Computed values

[r²SCAN+rVV10] cadmium(II) iodide (CdI2) (R-3m), 2D sheet, 1L: valence band maximum below the vacuum level = 6.6 eV
[DFT (LDA)] Si2CGe (R3m), (11-20) facet, 3.4 Å thick film: surface formation energy = 0.8 J/m^2
[DFT-PBEsol] ordered Hf0.5Ti0.5Si2 (F222), (110) facet, 4.3 Å thick film (remark: doubtful: it includes the strain energy of another functional's geometry): surface formation energy = 2.2 J/m^2
[r²SCAN0] Sc5InN6 (Cmmm), neutral Sc vacancy (site 3 of 3), 24-atom cell: theoretical widest band gap in the vicinity of the Fermi level = 1.443 eV, theoretical energy gap between occupied and unoccupied states = 0.000 eV, maximum site-projected spin moment = 0.212 μ_B
[DFT-r2SCAN] Te8Se (C2), (100) surface, 14.8 Å film: theoretical smallest direct gap = 0.657 eV
[DFT-PBEsol] Hf2VRh (P4/mmm), (110) surface, 4.5 Å film: WF = 3.9 eV
[DFT (LDA)] orthorhombic WIr₃O₈ (tungsten iridium oxide) (Immm), Bi on the Ir site (site 1 of 2), substituted fraction x = 1/6: DOS near EF (about ±0.4 eV) = 0.425 states/eV per atom
[DFT-PBE] yttrium platinum antimonide (YPtSb) (F-43m), As on the Sb site (AsSb), 1-in-8 replacement: ΔE_sub = 0.4 eV